Simulation summary

crystal & space group & system & experiment & theory & remark & E$_{surf}$ [J m-2] \\
\hline
orthorhombic In$_{5}$P$_{3}$Sb$_{2}$ & No. 44 & (100) slab, 8.6 Å film & - & PET-OMAD-S (machine-learned potential) & - & 0.52 \\
orthorhombic HfZrO$_{4}$ & No. 59 & (010) slab, 5.4 Å film & - & RPBE & doubtful: it includes the strain energy of another functional's geometry & 1.41 \\
Ag2NiSn & P4/nmm & (100) surface, 4.2 Å film & - & DFT (PBE) & doubtful: it includes the strain energy of another functional's geometry & 0.79 \\
Cu5Zn & P-3m1 & (10-10) surface, 4.4 Å film & - & BLYP & doubtful: it includes the strain energy of another functional's geometry & 1.14 \\
B1 CdSe & - & (001) slab, 14.2 Å film & - & DFT (PBEsol) & - & 0.32 \\
rhombohedral CsBiF$_{6}$ & No. 148 & (11$\bar{2}$0) slab, 8.2 Å film & - & SevenNet-0 (machine-learned potential) & - & 0.05 \\
rhombohedral BaPb$_{3}$ & No. 166 & (0001) slab, 22.9 Å film & - & DFT (PBE) & doubtful: it includes the strain energy of another functional's geometry & 0.37 \\
monoclinic FeVSi$_{2}$ & No. 4 & (100) slab, 13.7 Å film & - & PET-OMat-S (machine-learned potential) & - & 2.19 \\
ilmenite-type LiTaO$_{3}$ & - & (0001) slab, 19.3 Å film & - & SevenNet-0 (machine-learned potential) & - & 0.27 \\
trigonal InGaAs$_{2}$ & No. 156 & (11$\bar{2}$0) slab, 8.3 Å film & - & DFT (PBEsol) & - & 0.48 \\
rhombohedral Sb & - & (0001) slab, 3.7 Å film & - & DFT (PBEsol) & - & 0.27 \\
NiAs-type FeTe & - & (10$\bar{1}$0) slab, 14.3 Å film & - & DFT-LDA & doubtful: it includes the strain energy of another functional's geometry & 0.99 \\
TaW2 & Fmmm & (001) surface, 20.3 Å film & - & DFT (PBEsol) & - & 3.50 \\
Nb2Cr2CN & P21/m & (010) surface, 4.6 Å film & - & PET-OMat-S (machine-learned potential) & - & 2.72 \\
beta-Sn$_{3}$N$_{4}$ & - & (10$\bar{1}$0) slab, 7.6 Å film & - & MACE-MPA-0 (machine-learned potential) & - & 1.13 \\
orthorhombic Ni$_{2}$GeSi & No. 31 & (010) slab, 5.3 Å film & - & DFT (PBE) & - & 1.59 \\
trigonal C$_{2}$Si & No. 156 & (11$\bar{2}$0) slab, 5.9 Å film & - & Tersoff (force field) & - & 0.79 \\
GaP & - & (110) slab, 11.5 Å film & surface energy 1.9 J/m² (zinc-blende, (110) face) & MS2 & doubtful: it includes the strain energy of another functional's geometry & 0.88 \\
tetragonal RuRh$_{2}$CoAl$_{4}$ & No. 99 & (110) slab, 6.2 Å film & - & DFT (PBEsol) & - & 2.35 \\
orthorhombic NaBiS$_{2}$ & No. 43 & (010) slab, 8.7 Å film & - & DFT (PBEsol) & - & 0.32 \\
tetragonal CoNiSi$_{4}$ & No. 123 & (101) slab, 12.3 Å film & - & DFT (PBEsol) & - & 1.55 \\
rock-salt PbTe & Fm-3m & (001) surface, 9.7 Å film & - & SCAN & doubtful: it includes the strain energy of another functional's geometry & 0.25 \\
orthorhombic Ag$_{2}$S & No. 63 & (100) slab, 9.3 Å film & - & DFT-LDA & doubtful: it includes the strain energy of another functional's geometry & 0.47 \\
tetragonal PaC$_{2}$ & No. 139 & (001) slab, 9.1 Å film & - & r2SCAN meta-GGA & - & 1.65 \\